Calculated properties

compound; case; method; remark; Ga 2p binding energy relative to the average for gallium in the defect-free film [eV]
amorphous In-Ga-Zn-O (In:Ga:Zn = 1:3:6); "Ga atom (neighbours O at 1.79, 1.89 and 1.90 Å; H at 1.62 Å; nearest metal Zn at 3.10 Å; 1.62 Å from the defect) at an O vacancy holding two H (charge 0; as two H on metals; the missing O was bonded to 1 Ga and 3 Zn; nearest metals Ga at 1.9 Å, Zn at 2.0 Å, Zn at 2.0 Å, Zn at 2.3 Å and Ga at 3.4 Å)"; HSE06 ΔSCF on r²SCAN geometries; "not checked against measurements; a learned potential made the glass"; 0.14
am-Ga₂O₃; "Ga atom (neighbours O at 1.84, 1.91, 1.97 and 2.01 Å; H at 1.71 Å; nearest metal Ga at 2.85 Å; 1.71 Å from the defect) at an O vacancy holding two H (charge +2; as one H on metal and a hydroxyl; the missing O was bonded to 3 Ga; nearest metals Ga at 1.8 Å, Ga at 1.9 Å, Ga at 2.4 Å, Ga at 3.1 Å and Ga at 3.5 Å)"; HSE06 ΔSCF on r²SCAN geometries; "not checked against measurements; a learned potential made the glass; without the cell's charged background, about 0.2 eV higher per unit of positive charge"; 0.52